Computed values

At the hybrid DFT (HSE06) level, a Cl–Cl defect pair (Cl_S–Cl_S) in zinc-blende ZnS [F-43m] (remark: shallow levels aren't counted) shows a most positive stable net charge of 2 e.

At the r2SCAN with HSE06 band edges level, Si on the Al site in Y3AlO6 [Cmc21] (in the growth that favours it most) shows a formation energy (charge +1, Fermi level at VBM) of -3.90 eV and a formation energy (charge -1, Fermi level at VBM) of 6.57 eV.

At the r2SCAN+rVV10 level, RhF4 [P21/c] shows a net moment μ_net of the free-standing layer of 1 μB per formula unit, a layer height h from lowest to highest nucleus of 3.02 Å, a basal spacing of the crystal of 4.78 Å and a minimum interatomic separation between neighbouring layers of 2.77 Å.

According to DFT (r2SCAN), the (001) BaRe2O8·H2O surface [P-1] (terminated by half a plane of H over half a plane of O, half a plane of H and O, from the bulk band edges) has an ionisation energy of 7.92 eV.

At the DFT (r2SCAN) level, a substitutionally disordered alloy of AlxZr1−xB2 (x = 0.75) [P6/mmm] shows a mean nearest-neighbor Al–B bond distance of 2.43 Å and a mean nearest-neighbor Zr–B bond distance of 2.49 Å.

At the DFT (r2SCAN) level, the (110) ullmannite-type BiIrSe surface (terminated by Bi over BiIrSe, from the bulk band edges) shows a CBM depth below vacuum of 3.97 eV.

At the r2SCAN with HSE06 band edges level, interstitial Pt in Li2PtH6 [Fm-3m] (in equilibrium with the phases into which the crystal would decompose) (remark: further charges may be stable) shows a defect formation energy at mid-gap of 1.11 eV.

At the DFT (r2SCAN) level, the (101) GdAu2Si2 surface [I4/mmm] (terminated by half a plane of Gd over Au) shows a site-projected magnetic moment of the outermost Gd atoms of 7.12 μB.

According to hybrid DFT (HSE06), the (2-21) surface of Na4SnO4 [P-1] (ending in NaO (out of Na4SnO4) over Na3SnO3 (out of Na4SnO4) and Na4SnO4, from the bulk band edges) has a CBM depth below vacuum of 2.00 eV.

At the r2SCAN with HSE06 band edges level, Cl on the O site in orthorhombic Bi2SiO5 [Cmc21] (site 8b at 0.25 0.49 0.22) (remark: further charges may be stable) shows a (+1/0) defect level above the top of the valence band of 3.82 eV and a (+1/0) defect level below the bottom of the conduction band of 0.20 eV.

At the DD-RSH-CAM level, C on O's site in alpha-V2O5 [Pmmn] (site 2a at 0.25 0.25 1.01) shows a (+4/+3) defect level above the top of the valence band of 1.09 eV and a (+4/+3) defect level below the bottom of the conduction band of 3.39 eV.

At the DFT (r2SCAN) level, a P–vacancy defect pair (P_Si–V_Si) in HfSiO4 [I41/amd] (remark: P_Si–v_Si(-3) may not be converged; P_Si–v_Si can rearrange into a lower defect; v_Si(-4) may not be converged; v_Si can rearrange into a lower defect) shows a pair binding energy (P_Si[+1] + V_Si[-4] ⇌ (P_Si-V_Si)[-3], > 0 is attractive) of 0.99 eV.

At the DFT (r2SCAN) level, the (100) surface of Y5Zn4Al [P4/mmm] (ending in 5 Y over Zn4Al) shows a work function of 3.11 eV.

According to r2SCAN with HSE06 band edges, a S-site vacancy in MgCd2S3 [Imm2] (site 4d at 0 0.16 0.24) has a (+2/0) defect level above the top of the valence band of 1.46 eV and a (+2/0) defect level below the bottom of the conduction band of 1.32 eV.

According to DFT (r2SCAN), the (10-11) LaSeF surface [P63/mmc] (terminated by half a plane of Se over F, from the bulk band edges) has an ionisation energy of 6.08 eV.

At the DFT (r2SCAN) level, the (010) MgSnN2 surface [Pna21] (terminated by MgSnN2 over MgSnN2, pattern: 2 of 2 that end so) shows a theoretical Eg,surf of 1.48 eV.